DFT results

In4Ir5Fe in #123; PBEsol; elastic stiffness constant C13: 190.8 GPa; elastic stiffness constant C33: 253.4 GPa; elastic stiffness constant C44: 93.31 GPa; maximum local spin moment: 3.084 μB; polycrystalline Poisson's ratio ν (Hill average): 0.349; polycrystalline longitudinal sound velocity: 4.408 km s⁻¹
AlIn4P4As in #119; PBEsol; elastic stiffness constant C13: 53.59 GPa; elastic stiffness constant C33: 94.97 GPa; elastic stiffness constant C44: 43.19 GPa; polycrystalline Poisson's ratio ν (Hill average): 0.291; hardness (Vickers, empirical estimate): 4.988 GPa; polycrystalline longitudinal sound velocity: 4.946 km s⁻¹
Pt2Ta in #139; LDA; elastic stiffness constant C13: 201.6 GPa; elastic stiffness constant C33: 528.4 GPa; elastic stiffness constant C44: 106.0 GPa; polycrystalline Poisson's ratio ν (Hill average): 0.381
NbTi2Sb in #123; PBEsol; elastic stiffness constant C13: 82.91 GPa; elastic stiffness constant C33: 278.3 GPa; elastic stiffness constant C44: 75.52 GPa; polycrystalline Poisson's ratio ν (Hill average): 0.279; polycrystalline longitudinal sound velocity: 5.690 km s⁻¹; transverse sound velocity v_t of the polycrystalline aggregate: 3.153 km s⁻¹
CoLa2Ba in #160; r2SCAN; elastic stiffness constant C13: 10.91 GPa; elastic stiffness constant C33: 27.29 GPa; elastic stiffness constant C44: 5.28 GPa; polycrystalline Poisson's ratio ν (Hill average): 0.387; polycrystalline longitudinal sound velocity: 2.259 km s⁻¹; transverse sound velocity v_t of the polycrystalline aggregate: 0.972 km s⁻¹
Sc3In2Al3N8 in R3m; PBEsol; elastic stiffness constant C13: 97.26 GPa; elastic stiffness constant C33: 463.4 GPa; elastic stiffness constant C44: 126.8 GPa; polycrystalline Poisson's ratio ν (Hill average): 0.241
CdCrO6I in #149; PBEsol (remark: not the ground state); elastic stiffness constant C13: 71.82 GPa; elastic stiffness constant C33: 135.2 GPa; elastic stiffness constant C44: 36.40 GPa; maximum local spin moment: 2.253 μB; polycrystalline Poisson's ratio ν (Hill average): 0.317; polycrystalline longitudinal sound velocity: 5.706 km s⁻¹
Pt2Nb in #139; PBEsol; elastic stiffness constant C13: 177.2 GPa; elastic stiffness constant C33: 489.1 GPa; elastic stiffness constant C44: 97.63 GPa; polycrystalline Poisson's ratio ν (Hill average): 0.377
Sr2Cu in I4/mmm; PBEsol; elastic stiffness constant C13: 10.72 GPa; elastic stiffness constant C33: 37.69 GPa; elastic stiffness constant C44: 11.98 GPa; polycrystalline Poisson's ratio ν (Hill average): 0.259; polycrystalline longitudinal sound velocity: 3.091 km s⁻¹; transverse sound velocity v_t of the polycrystalline aggregate: 1.763 km s⁻¹
V3Ta3SiGe2 in #189; PBEsol; elastic stiffness constant C13: 167.2 GPa; elastic stiffness constant C33: 238.2 GPa; elastic stiffness constant C44: 133.1 GPa; maximum zone-centre vibrational frequency of the computational cell: 465.8 cm⁻¹; maximum local spin moment: 0.563 μB; enthalpy of mixing ΔH_mix from the P-62m end members TaVGe and TaVSi: -12.46 meV atom⁻¹
BeSrSbH in #156; PBEsol; elastic stiffness constant C13: 24.68 GPa; elastic stiffness constant C33: 79.00 GPa; elastic stiffness constant C44: 42.72 GPa; polycrystalline Poisson's ratio ν (Hill average): 0.183; polycrystalline longitudinal sound velocity: 4.716 km s⁻¹; transverse sound velocity v_t of the polycrystalline aggregate: 2.938 km s⁻¹
PdPt2Fe3 in #123; PBEsol; elastic stiffness constant C13: 164.0 GPa; elastic stiffness constant C33: 325.8 GPa; elastic stiffness constant C44: 126.8 GPa; maximum local spin moment: 2.925 μB; polycrystalline Poisson's ratio ν (Hill average): 0.294; polycrystalline longitudinal sound velocity: 5.117 km s⁻¹
ordered Mg0.5Hg0.5Te in #122; N12; elastic stiffness constant C13: 30.86 GPa; elastic stiffness constant C33: 47.99 GPa; elastic stiffness constant C44: 18.69 GPa; polycrystalline Poisson's ratio ν (Hill average): 0.336; polycrystalline longitudinal sound velocity: 3.038 km s⁻¹; transverse sound velocity v_t of the polycrystalline aggregate: 1.510 km s⁻¹
MoNb2Zr in #123; PBEsol; elastic stiffness constant C13: 114.4 GPa; elastic stiffness constant C33: 213.6 GPa; elastic stiffness constant C44: 45.34 GPa; polycrystalline Poisson's ratio ν (Hill average): 0.357; polycrystalline longitudinal sound velocity: 5.164 km s⁻¹; transverse sound velocity v_t of the polycrystalline aggregate: 2.436 km s⁻¹
Ge2Bi2S2Te3 in #160; rVV10; elastic stiffness constant C13: 23.92 GPa; elastic stiffness constant C33: 38.19 GPa; elastic stiffness constant C44: 16.87 GPa; polycrystalline Poisson's ratio ν (Hill average): 0.306
Cu2AgPt in #123; PBEsol; elastic stiffness constant C13: 160.4 GPa; elastic stiffness constant C33: 184.1 GPa; elastic stiffness constant C44: 93.53 GPa; polycrystalline Poisson's ratio ν (Hill average): 0.355; polycrystalline longitudinal sound velocity: 4.351 km s⁻¹; transverse sound velocity v_t of the polycrystalline aggregate: 2.063 km s⁻¹
AgNa4I5 in #166; PBEsol; elastic stiffness constant C13: 15.27 GPa; elastic stiffness constant C33: 30.01 GPa; elastic stiffness constant C44: 12.06 GPa; polycrystalline Poisson's ratio ν (Hill average): 0.303; polycrystalline longitudinal sound velocity: 2.746 km s⁻¹; transverse sound velocity v_t of the polycrystalline aggregate: 1.458 km s⁻¹
MoScO2 in #166; PBEsol; elastic stiffness constant C13: 152.2 GPa; elastic stiffness constant C33: 498.4 GPa; elastic stiffness constant C44: 109.2 GPa; polycrystalline Poisson's ratio ν (Hill average): 0.307; polycrystalline longitudinal sound velocity: 7.306 km s⁻¹; transverse sound velocity v_t of the polycrystalline aggregate: 3.852 km s⁻¹
Zr6Fe7 in R-3m; PBEsol; elastic stiffness constant C13: 101.9 GPa; elastic stiffness constant C33: 223.6 GPa; elastic stiffness constant C44: 44.95 GPa; maximum local spin moment: 1.543 μB; polycrystalline Poisson's ratio ν (Hill average): 0.339; polycrystalline longitudinal sound velocity: 5.085 km s⁻¹
HfFr4Te4 in #121; PBEsol; elastic stiffness constant C13: 6.87 GPa; elastic stiffness constant C33: 29.33 GPa; elastic stiffness constant C44: 2.14 GPa; polycrystalline Poisson's ratio ν (Hill average): 0.346; polycrystalline longitudinal sound velocity: 1.794 km s⁻¹; transverse sound velocity v_t of the polycrystalline aggregate: 0.870 km s⁻¹
Ga7N2P5 in #119; PBEsol; elastic stiffness constant C13: 74.50 GPa; elastic stiffness constant C33: 147.8 GPa; elastic stiffness constant C44: 73.02 GPa; polycrystalline Poisson's ratio ν (Hill average): 0.258; hardness (Vickers, empirical estimate): 8.917 GPa
IrLi2Br6 in #162; rVV10; elastic stiffness constant C13: 8.45 GPa; elastic stiffness constant C33: 29.30 GPa; elastic stiffness constant C44: 3.48 GPa; maximum local spin moment: 0.330 μB; polycrystalline Poisson's ratio ν (Hill average): 0.329
Mo2WTa in #123; PBEsol; elastic stiffness constant C13: 170.8 GPa; elastic stiffness constant C33: 476.6 GPa; elastic stiffness constant C44: 108.8 GPa; polycrystalline Poisson's ratio ν (Hill average): 0.303; polycrystalline longitudinal sound velocity: 5.506 km s⁻¹; transverse sound velocity v_t of the polycrystalline aggregate: 2.928 km s⁻¹
AuRuTi2 in #123; PBEsol; elastic stiffness constant C13: 163.1 GPa; elastic stiffness constant C33: 213.0 GPa; elastic stiffness constant C44: 66.57 GPa; polycrystalline Poisson's ratio ν (Hill average): 0.360; polycrystalline longitudinal sound velocity: 4.995 km s⁻¹; transverse sound velocity v_t of the polycrystalline aggregate: 2.333 km s⁻¹
Ni4Pd3Fe4Mn3 in #99; PBEsol; elastic stiffness constant C13: 164.1 GPa; elastic stiffness constant C33: 258.1 GPa; elastic stiffness constant C44: 112.9 GPa; maximum local spin moment: 3.670 μB; polycrystalline Poisson's ratio ν (Hill average): 0.312
antiperovskite Cr3NAs; PBEsol (remark: doubtful); elastic stiffness constant C13: 102.4 GPa; elastic stiffness constant C33: 425.0 GPa; elastic stiffness constant C44: 103.1 GPa; maximum local spin moment: 1.321 μB; polycrystalline Poisson's ratio ν (Hill average): 0.258; polycrystalline longitudinal sound velocity: 7.132 km s⁻¹
Fe4Co2SnSi in P-4m2; PBEsol; elastic stiffness constant C13: 190.9 GPa; elastic stiffness constant C33: 259.3 GPa; elastic stiffness constant C44: 140.0 GPa; maximum local spin moment: 2.759 μB; polycrystalline Poisson's ratio ν (Hill average): 0.325
Au2Cs3I in #123; PBEsol; elastic stiffness constant C13: 9.14 GPa; elastic stiffness constant C33: 21.58 GPa; elastic stiffness constant C44: 8.83 GPa; polycrystalline Poisson's ratio ν (Hill average): 0.252
SnMgK2Te4 in #121; PBEsol; elastic stiffness constant C13: 9.06 GPa; elastic stiffness constant C33: 51.17 GPa; elastic stiffness constant C44: 10.06 GPa; polycrystalline Poisson's ratio ν (Hill average): 0.252; polycrystalline longitudinal sound velocity: 2.740 km s⁻¹; transverse sound velocity v_t of the polycrystalline aggregate: 1.577 km s⁻¹
RhCoF6 in #148; PBEsol; elastic stiffness constant C13: 38.81 GPa; elastic stiffness constant C33: 105.0 GPa; elastic stiffness constant C44: 57.01 GPa; maximum local spin moment: 2.828 μB; polycrystalline Poisson's ratio ν (Hill average): 0.172; polycrystalline longitudinal sound velocity: 4.300 km s⁻¹
zinc silicate in #121; BEEF-vdW; elastic stiffness constant C13: 88.60 GPa; elastic stiffness constant C33: 125.1 GPa; elastic stiffness constant C44: 57.78 GPa; polycrystalline Poisson's ratio ν (Hill average): 0.333; polycrystalline longitudinal sound velocity: 6.058 km s⁻¹; transverse sound velocity v_t of the polycrystalline aggregate: 3.033 km s⁻¹
AlRuLa2O6 in #148; PBEsol; elastic stiffness constant C13: 150.2 GPa; elastic stiffness constant C33: 274.5 GPa; elastic stiffness constant C44: 69.06 GPa; maximum local spin moment: 0.603 μB; polycrystalline Poisson's ratio ν (Hill average): 0.361; polycrystalline longitudinal sound velocity: 6.220 km s⁻¹